First-principles data

With DFT-r2SCAN, we obtain for barium hafnium nitride (BaHfN<sub>2</sub>) (P4/nmm, No. 129) a mass density of 7.96 g/cm³, a decomposition energy (negative if stable) of -115 meV per atom and a cohesive energy of 6.09 eV atom⁻¹.
With DFT-r2SCAN, we obtain for calcium magnesium titanium oxide (CaMgTiO<sub>4</sub>) (Pnma, No. 62) a mass density of 3.20 g/cm³, a decomposition energy (negative if stable) of 68 meV per atom and a cohesive energy of 6.08 eV atom⁻¹.
Calculations on rock-salt ScS (Fm-3m, No. 225) with r2SCAN+rVV10 yield a mass density of 3.65 g/cm³, a cohesive energy of 5.80 eV atom⁻¹ and a DOS(E<sub>F</sub>) of 0.503 per eV per atom. As measured, it has a density of 3.66 g/cm³ (x-ray).
With DFT-r2SCAN, we obtain for Ta4NiRuC (F-43m) a mass density of 14.66 g/cm³, a decomposition energy (negative if stable) of 35 meV per atom, a cohesive energy of 7.67 eV atom⁻¹ and a DOS(E<sub>F</sub>) of 0.64 per eV per atom.
Calculations on magnesium indium telluride (MgIn<sub>2</sub>Te<sub>3</sub>) (R3m, No. 160) with r2SCAN+rVV10 yield a mass density of 5.53 g/cm³, a decomposition energy (negative if stable) of 107 meV per atom, a cohesive energy of 2.97 eV atom⁻¹ and a DOS(E<sub>F</sub>) of 0.24 per eV per atom.
Calculations on NbCuAg<sub>15</sub>P<sub>15</sub>N<sub>32</sub> (P1, No. 1) with r2SCANh yield a mass density of 6.26 g/cm³ and a decomposition energy (negative if stable) of 122 meV per atom.
Calculations on tin telluride (Sn<sub>7</sub>Te<sub>8</sub>) (P4/mmm, No. 123) with r2SCAN+rVV10 yield a mass density of 6.36 g/cm³, a decomposition energy (negative if stable) of 51 meV per atom, a cohesive energy of 3.17 eV atom⁻¹ and a DOS(E<sub>F</sub>) of 0.51 per eV per atom.
Calculations on Cs4TeO5 (I4) with r2SCAN+rVV10 yield a mass density of 5.35 g/cm³, a decomposition energy (negative if stable) of -61 meV per atom and a cohesive energy of 3.60 eV atom⁻¹.